Relaxed structures from a DFT study of In on P's site at the P core of the 90° Shockley partial in InP (F-43m)

They can include metastable forms and reference structures, such as a clean host or a free molecule. Learned potentials proposed many of the starting structures, and made any amorphous part.

The defect in the dipole's cell (In289P287, charge +2, net moment 2 μB), relaxed in r2SCAN:
576
Lattice="20.4103 -20.5032 0.021 22.9027 20.5032 -0.0398 0 0 16.707" pbc="T T T"
P 21.121 -7.268 0.004
P 28.247 -7.304 0.008
In 30.641 -6.507 0.027
In 8.95 -6.411 0.007
In 23.527 -6.408 0.003
P 30.6 -3.933 0.017
P 37.678 -3.876 0.029
P 8.858 -3.848 0.007
P 23.66 -3.848 0.001
In 18.906 -2.988 0.002
In 26.062 -2.966 -0.007
P 3.599 -0.457 0.02
P 19.305 -0.449 0.005
In 8.182 0.43 0.036
P 22.067 2.982 -0.004
P 15.013 3.109 -0.005
In 24.495 3.848 -0.009
In 31.977 3.768 0.007
In 17.391 3.916 0.004
P 31.911 6.345 -0.007
P 24.605 6.403 -0.007
P 17.446 6.456 0.01
In 27.034 7.232 -0.007
In 12.671 7.278 -0.017
In 19.842 7.291 -0.001
P 12.655 9.816 -0.007
P 19.845 9.841 0.005
P 27.06 9.796 -0.014
In 29.48 10.643 -0.006
In 15.046 10.665 0.04
In 22.246 10.689 -0.012
P 22.189 13.246 -0.017
P 29.443 13.212 -0.026
In 17.388 14.075 0.008
In 24.596 14.088 -0.029
In 19.649 17.508 -0.032
P 14.998 13.221 0.094
In 33.012 -3.411 0.209
In 14.544 0.602 0.205
In 33.986 0.332 1.208
In 12.044 0.633 1.435
P 12.738 -3.728 1.943
P 36.309 -0.425 1.937
In 12.664 -6.32 2.032
In 25.353 0.43 1.996
In 40.9 0.45 2.036
P 33.255 2.811 2.041
P 11.444 3.065 2.01
In 35.658 3.804 2.044
In 6.766 3.893 2.029
In 13.808 3.972 2.048
P 35.569 6.376 2.045
In 9.077 7.301 2.038
In 23.237 17.503 2.043
P 22.902 20.053 2.027
P 17.646 -17.507 2.077
In 20.053 -16.658 2.083
P 19.925 -14.105 2.085
P 27.104 -14.068 2.073
In 22.324 -13.256 2.085
In 15.08 -13.236 2.085
P 15.052 -10.664 2.083
P 22.274 -10.703 2.088
P 29.461 -10.666 2.084
In 24.668 -9.853 2.092
In 31.872 -9.87 2.096
In 10.217 -9.802 2.101
In 17.475 -9.816 2.09
P 17.508 -7.252 2.098
P 24.671 -7.305 2.095
P 31.853 -7.325 2.103
P 10.231 -7.21 2.091
In 27.063 -6.483 2.102
In 19.932 -6.407 2.095
P 5.224 -3.85 2.094
P 27.096 -3.938 2.099
P 20.069 -3.846 2.101
In 29.464 -3.135 2.144
In 7.643 -2.975 2.127
In 22.491 -2.975 2.086
In 36.522 -2.958 2.107
In 15.265 -2.948 2.065
P 29.766 -0.62 2.108
P 15.843 -0.448 2.146
P 22.905 -0.436 2.063
In 4.78 0.424 2.111
In 18.23 0.431 2.127
P 4.414 2.967 2.067
P 18.5 2.983 2.093
P 25.721 2.97 2.062
In 28.197 3.773 2.056
In 20.901 3.852 2.089
P 28.261 6.346 2.069
P 21.005 6.408 2.087
P 13.854 6.498 2.086
In 30.704 7.177 2.102
In 16.26 7.289 2.097
In 23.411 7.267 2.081
P 16.251 9.834 2.114
P 23.439 9.826 2.078
P 30.716 9.769 2.077
In 18.646 10.682 2.092
In 25.853 10.671 2.071
P 18.588 13.234 2.091
P 25.814 13.235 2.063
In 20.98 14.092 2.072
In 28.229 14.087 2.064
P 20.847 16.647 2.057
In 34.223 -6.43 2.214
P 7.239 -0.422 2.219
P 34.134 -3.826 2.391
In 32.1 -0.333 2.973
P 12.181 -0.41 3.849
P 13.851 -7.2 4.149
In 11.598 -2.919 4.091
P 39.725 -0.421 4.124
In 1.164 0.426 4.147
In 37.303 0.495 4.081
P 14.915 2.983 4.124
P 36.919 3.02 4.149
P 7.93 3.117 4.145
In 39.344 3.865 4.134
In 10.315 3.972 4.102
P 10.275 6.5 4.127
In 27.045 7.244 4.146
In 34.318 7.199 4.139
P 29.506 13.269 4.143
In 24.581 14.074 4.148
P 24.447 16.631 4.135
In 19.656 17.532 4.143
P 21.247 -17.529 4.175
In 23.636 -16.664 4.174
P 16.31 -14.083 4.173
P 23.516 -14.116 4.176
In 25.904 -13.26 4.173
In 18.723 -13.241 4.175
P 11.42 -10.711 4.18
P 18.68 -10.684 4.175
P 25.851 -10.715 4.178
In 28.244 -9.887 4.177
In 13.83 -9.79 4.165
In 21.088 -9.838 4.178
P 28.226 -7.353 4.188
P 21.114 -7.282 4.181
In 30.637 -6.618 4.203
In 16.299 -6.38 4.184
In 23.514 -6.422 4.184
In 9.023 -6.3 4.181
P 30.57 -4.099 4.206
P 23.62 -3.867 4.185
P 37.698 -3.867 4.178
P 16.409 -3.813 4.196
P 9.051 -3.686 4.182
In 3.946 -3.02 4.173
In 18.875 -2.974 4.185
In 26.015 -3.009 4.193
P 3.572 -0.471 4.157
P 26.318 -0.464 4.175
P 19.317 -0.439 4.243
In 14.637 0.423 4.204
In 21.752 0.432 4.181
In 28.693 0.403 4.159
P 29.392 2.881 4.166
P 22.085 2.979 4.169
In 31.957 3.569 4.183
In 17.316 3.842 4.17
In 24.512 3.838 4.152
P 31.922 6.204 4.169
P 17.409 6.4 4.182
P 24.619 6.4 4.158
In 12.673 7.313 4.173
In 19.81 7.256 4.173
P 12.65 9.848 4.179
P 19.829 9.812 4.175
P 27.083 9.816 4.151
In 15.053 10.66 4.197
In 22.229 10.67 4.165
In 29.508 10.681 4.153
P 15.022 13.209 4.241
P 22.177 13.228 4.159
In 17.404 14.083 4.18
In 8.28 0.61 4.316
In 32.853 -3.182 4.586
P 32.053 -0.748 5.471
In 10.969 0.628 5.798
P 29.948 -0.703 6.111
P 36.141 -0.483 6.126
In 7.628 -2.989 6.248
In 40.923 0.443 6.198
P 4.409 2.975 6.242
P 11.441 3.085 6.195
In 28.154 3.821 6.224
In 13.858 3.884 6.236
P 13.845 6.432 6.245
P 28.245 6.379 6.239
P 35.568 6.4 6.24
In 30.698 7.174 6.23
In 9.075 7.287 6.227
In 23.41 7.255 6.244
P 23.436 9.816 6.249
P 30.713 9.766 6.232
In 25.851 10.657 6.237
P 25.808 13.221 6.232
In 20.981 14.087 6.247
In 28.222 14.069 6.224
P 20.847 16.643 6.23
In 23.238 17.504 6.226
P 22.932 20.059 6.211
P 17.643 -17.515 6.269
In 20.05 -16.66 6.268
P 19.92 -14.107 6.268
P 27.099 -14.072 6.272
In 22.322 -13.259 6.268
In 15.082 -13.228 6.259
P 15.05 -10.662 6.252
P 22.272 -10.705 6.27
P 29.455 -10.679 6.267
In 24.667 -9.854 6.267
In 31.859 -9.876 6.297
In 10.215 -9.81 6.264
In 17.475 -9.824 6.262
P 17.51 -7.264 6.261
P 24.673 -7.306 6.273
P 31.847 -7.341 6.307
P 10.226 -7.217 6.267
In 27.071 -6.493 6.281
In 19.931 -6.414 6.27
In 12.659 -6.329 6.256
P 5.213 -3.871 6.25
P 20.06 -3.858 6.269
P 27.097 -3.949 6.288
P 12.725 -3.734 6.258
In 29.48 -3.205 6.301
In 22.478 -2.988 6.277
In 36.534 -3.021 6.268
In 15.228 -2.926 6.301
P 7.076 -0.466 6.289
P 22.865 -0.447 6.288
In 4.677 0.427 6.251
In 18.078 0.437 6.31
In 25.26 0.456 6.287
P 18.478 2.977 6.26
P 25.694 2.985 6.252
In 20.892 3.839 6.251
In 35.685 3.845 6.261
In 6.769 3.891 6.264
P 21 6.399 6.258
In 16.241 7.274 6.268
P 16.24 9.823 6.285
In 18.64 10.664 6.261
P 18.592 13.215 6.258
In 34.244 -6.543 6.376
P 15.603 -0.38 6.41
P 33.262 2.915 6.374
P 34.228 -4.004 6.498
In 33.87 0.471 6.852
P 10.543 -0.478 8.062
In 37.368 0.385 8.182
In 13.836 -9.816 8.347
P 13.878 -7.24 8.327
In 3.977 -3.012 8.349
In 11.275 -2.961 8.259
P 39.769 -0.456 8.284
P 26.529 -0.447 8.301
In 28.992 0.418 8.278
P 29.376 2.946 8.31
P 36.901 2.924 8.335
P 7.953 2.984 8.323
P 22.061 2.985 8.349
P 15.014 3.108 8.345
In 39.314 3.845 8.32
In 10.295 3.934 8.298
In 24.489 3.854 8.337
P 31.889 6.324 8.35
P 24.601 6.407 8.34
P 10.266 6.464 8.309
In 27.029 7.237 8.331
In 34.311 7.225 8.329
In 12.672 7.264 8.335
In 19.841 7.289 8.349
P 12.658 9.798 8.345
P 27.057 9.799 8.33
In 29.482 10.634 8.32
In 22.244 10.684 8.339
P 22.189 13.241 8.336
P 29.444 13.205 8.315
In 17.4 14.038 8.35
In 24.596 14.082 8.325
P 24.47 16.641 8.312
In 19.652 17.492 8.324
P 21.257 -17.532 8.353
In 23.642 -16.662 8.356
P 16.288 -14.1 8.353
P 23.529 -14.108 8.355
In 18.706 -13.247 8.355
In 25.907 -13.213 8.351
P 11.415 -10.692 8.362
P 18.671 -10.687 8.355
P 25.878 -10.668 8.355
In 21.082 -9.834 8.357
In 28.277 -9.827 8.354
P 21.115 -7.275 8.362
P 28.297 -7.277 8.363
In 8.949 -6.413 8.356
In 16.316 -6.408 8.352
In 23.521 -6.415 8.363
In 30.7 -6.45 8.388
P 23.641 -3.855 8.367
P 30.781 -3.89 8.375
P 37.698 -3.919 8.354
P 8.858 -3.849 8.357
P 16.451 -3.849 8.351
In 18.893 -2.99 8.363
In 26.04 -2.978 8.371
P 3.615 -0.46 8.383
P 19.287 -0.45 8.366
In 1.181 0.421 8.354
In 8.185 0.427 8.388
In 21.697 0.443 8.356
In 31.865 3.744 8.399
In 17.391 3.916 8.353
P 17.444 6.458 8.356
P 19.842 9.84 8.354
In 15.054 10.631 8.389
P 15.016 13.175 8.447
In 33.183 -3.079 8.629
In 14.548 0.601 8.556
P 33.952 -0.621 9.267
In 12.047 0.629 9.787
P 36.017 -0.626 10.124
P 12.735 -3.725 10.297
P 17.656 -17.516 10.432
In 20.06 -16.655 10.438
P 19.926 -14.103 10.438
P 27.101 -14.072 10.428
In 15.034 -13.28 10.441
In 22.326 -13.247 10.438
P 15.033 -10.699 10.439
P 22.285 -10.692 10.44
P 29.453 -10.679 10.439
In 31.865 -9.904 10.448
In 17.457 -9.836 10.445
In 24.682 -9.831 10.443
P 24.708 -7.278 10.444
P 10.229 -7.203 10.443
In 27.105 -6.432 10.442
In 12.663 -6.317 10.386
P 5.228 -3.856 10.446
P 27.202 -3.876 10.437
In 29.598 -3.054 10.442
In 22.477 -2.976 10.449
In 15.261 -2.946 10.422
P 30.012 -0.517 10.381
P 22.879 -0.434 10.433
In 25.315 0.442 10.382
In 40.882 0.439 10.388
P 4.419 2.965 10.422
P 18.5 2.988 10.447
P 25.694 2.981 10.42
P 11.445 3.06 10.363
In 35.556 3.7 10.412
In 28.154 3.812 10.42
In 6.769 3.891 10.383
In 20.902 3.857 10.446
In 13.809 3.967 10.401
P 35.514 6.3 10.405
P 21.004 6.413 10.442
P 28.242 6.377 10.421
P 13.856 6.491 10.441
In 30.676 7.223 10.435
In 9.073 7.29 10.392
In 23.413 7.267 10.435
P 23.439 9.826 10.431
P 30.706 9.802 10.419
In 18.647 10.674 10.449
In 25.855 10.667 10.422
P 25.815 13.231 10.416
In 20.981 14.082 10.428
In 28.231 14.08 10.41
P 20.848 16.638 10.414
In 23.238 17.498 10.398
P 22.888 20.048 10.382
In 10.215 -9.793 10.452
P 31.846 -7.372 10.456
P 17.5 -7.267 10.453
In 19.923 -6.415 10.45
P 20.058 -3.853 10.46
In 36.52 -3.136 10.463
In 7.646 -2.977 10.48
P 15.84 -0.446 10.504
In 4.794 0.423 10.469
In 18.225 0.436 10.489
P 33.032 2.875 10.538
In 16.264 7.277 10.452
P 16.255 9.818 10.473
P 18.589 13.225 10.451
In 34.222 -6.537 10.572
P 7.25 -0.425 10.574
P 34.166 -4.003 10.75
In 32.323 0.422 10.967
P 12.182 -0.409 12.205
In 11.597 -2.916 12.446
P 39.608 -0.44 12.411
In 28.805 0.419 12.411
In 37.119 0.415 12.377
P 21.257 -17.53 12.523
In 23.642 -16.659 12.526
P 16.289 -14.11 12.521
P 23.518 -14.111 12.527
In 18.706 -13.254 12.524
In 25.905 -13.253 12.526
P 11.423 -10.693 12.531
P 18.677 -10.694 12.526
P 25.855 -10.707 12.53
In 28.246 -9.875 12.527
In 13.832 -9.783 12.517
In 21.087 -9.839 12.528
P 21.124 -7.28 12.53
P 28.236 -7.338 12.533
P 13.853 -7.195 12.501
In 30.648 -6.61 12.542
In 16.301 -6.378 12.538
In 23.527 -6.413 12.528
In 9.024 -6.293 12.534
P 30.624 -4.09 12.51
P 23.653 -3.857 12.526
P 9.052 -3.681 12.537
In 3.95 -3.025 12.525
In 18.872 -2.971 12.543
In 26.053 -2.991 12.514
P 3.576 -0.475 12.507
P 26.413 -0.447 12.5
In 1.17 0.424 12.49
P 29.356 2.935 12.521
P 14.916 2.986 12.481
P 22.081 2.984 12.529
P 36.881 2.961 12.472
P 7.931 3.113 12.499
In 17.318 3.844 12.528
In 24.508 3.847 12.519
In 39.313 3.833 12.467
In 10.315 3.967 12.457
P 17.411 6.401 12.543
P 24.618 6.407 12.519
P 31.878 6.364 12.545
P 10.275 6.494 12.479
In 34.317 7.223 12.496
In 12.673 7.302 12.529
In 19.811 7.259 12.532
In 27.043 7.252 12.515
P 12.651 9.835 12.535
P 19.829 9.815 12.537
P 27.082 9.823 12.509
In 22.231 10.669 12.522
In 29.503 10.697 12.507
P 22.179 13.226 12.517
P 29.505 13.281 12.497
In 17.402 14.06 12.548
In 24.584 14.07 12.503
P 24.45 16.627 12.489
In 19.646 17.524 12.491
P 37.699 -3.891 12.574
P 16.408 -3.811 12.551
P 19.314 -0.436 12.605
In 14.637 0.427 12.561
In 21.748 0.438 12.553
In 31.847 3.795 12.605
In 15.06 10.624 12.567
P 15.032 13.163 12.612
In 8.285 0.607 12.672
In 32.897 -3.109 12.795
P 32.229 -0.636 13.422
In 10.971 0.628 14.156
P 30.169 -0.651 14.307
In 29.527 -3.133 14.546
P 36.131 -0.466 14.522
In 40.879 0.436 14.485
P 22.903 20.059 14.529
P 17.639 -17.518 14.594
In 20.048 -16.663 14.607
P 19.92 -14.108 14.614
P 27.099 -14.072 14.623
In 22.321 -13.255 14.617
In 15.084 -13.227 14.609
P 15.056 -10.658 14.601
P 22.277 -10.699 14.62
P 29.454 -10.677 14.616
In 31.858 -9.874 14.645
In 10.219 -9.794 14.619
In 17.48 -9.821 14.613
In 24.672 -9.841 14.616
P 17.519 -7.26 14.61
P 24.687 -7.289 14.62
P 10.229 -7.204 14.621
In 27.083 -6.46 14.616
In 19.94 -6.41 14.617
In 12.662 -6.321 14.609
P 5.215 -3.87 14.607
P 20.078 -3.853 14.616
P 27.144 -3.909 14.615
P 12.726 -3.727 14.612
In 7.629 -2.987 14.605
In 22.499 -2.982 14.617
In 36.528 -2.987 14.649
P 7.075 -0.465 14.644
P 22.915 -0.444 14.631
In 4.676 0.427 14.602
In 25.33 0.446 14.62
P 4.41 2.975 14.595
P 18.479 2.979 14.618
P 25.698 2.986 14.615
P 33.234 2.95 14.628
P 11.441 3.085 14.551
In 20.892 3.843 14.612
In 28.155 3.818 14.609
In 35.653 3.838 14.585
In 6.77 3.891 14.616
In 13.858 3.886 14.593
P 13.845 6.433 14.605
P 21.002 6.403 14.616
P 28.245 6.382 14.609
P 35.574 6.401 14.58
In 30.674 7.245 14.629
In 9.075 7.288 14.576
In 16.243 7.27 14.633
In 23.412 7.258 14.607
P 23.439 9.818 14.608
P 30.704 9.819 14.602
In 18.64 10.669 14.626
In 25.854 10.659 14.599
P 18.589 13.222 14.635
P 25.81 13.222 14.59
In 20.979 14.091 14.602
In 28.224 14.07 14.584
P 20.841 16.648 14.582
In 23.233 17.506 14.573
P 31.838 -7.334 14.658
In 34.234 -6.531 14.708
In 15.229 -2.922 14.656
In 18.077 0.439 14.669
P 16.243 9.819 14.661
P 34.193 -3.965 14.787
P 15.602 -0.376 14.767
In 33.773 0.456 15.133
P 10.541 -0.478 16.42
In 37.441 0.433 16.542
In 11.275 -2.96 16.616
P 26.626 -0.447 16.626
P 39.825 -0.442 16.612
In 29.141 0.409 16.567
P 36.925 2.967 16.65
P 21.245 -17.534 16.699
In 23.633 -16.668 16.705
P 16.307 -14.082 16.699
P 23.522 -14.114 16.705
In 18.721 -13.236 16.705
In 25.9 -13.224 16.702
P 11.425 -10.676 16.711
P 18.679 -10.676 16.707
P 25.863 -10.68 16.707
In 28.262 -9.851 16.704
In 13.846 -9.804 16.695
In 21.089 -9.827 16.708
P 13.885 -7.229 16.677
In 16.325 -6.401 16.702
P 16.461 -3.843 16.701
In 3.974 -3.008 16.701
In 1.157 0.419 16.685
In 21.722 0.437 16.694
P 29.462 2.944 16.661
P 7.953 2.988 16.678
In 10.295 3.941 16.652
In 39.331 3.863 16.652
P 10.267 6.472 16.661
In 34.331 7.245 16.672
P 24.467 16.647 16.662
